Simulation summary

- α-cristobalite SiO2(101) with 4.9 single silanols per nm², etch step (*NH)2(*O)SiF + HF(g) + H2O(g) → (*NH)2SiF2 + *OH + H2O(g) (HF breaking the Si-O back bond, with H2O as the proton's relay; NH in place of two of the site's O neighbours), 1.63 nm² cell: HSE06-D3(BJ)//r²SCAN+rVV10 calculated electronic gap of the starting thin slab model, counting surface states 6.76 eV, energy of the highest occupied state of the initial slab, referenced to vacuum -8.11 eV, vacuum-referenced lowest unoccupied eigenvalue of the slab prior to the step -1.35 eV, calculated electronic gap of the thin product slab (surface states included, no gas-phase products present) 6.79 eV, vacuum-referenced energy of the slab's highest occupied state after reaction and desorption of any volatile product -8.17 eV, lowest unoccupied eigenvalue of the reacted slab, referenced to the vacuum level, with no gas-phase products present -1.38 eV
- ferroelectric orthorhombic HfO2, Y–Ta defect pair (Y_Hf–Ta_Hf), charge -1, spin 1/2, about C1 symmetry, nucleus: Hf with 7 O at 2.04 to 2.23 Å, 3.45 Å from the atom with the most spin: DD-PBE0 on HSE06 geometries (remark: hardly checked against measurements for such a metal; the electron may be partly the host's own; the isotropic part lacks core polarization) isotropic hyperfine coupling constant of ¹⁷⁷Hf 15.9 MHz, ¹⁷⁷Hf dipolar HFC A_dip (A∥ = A_iso + 2A_dip) -0.33 MHz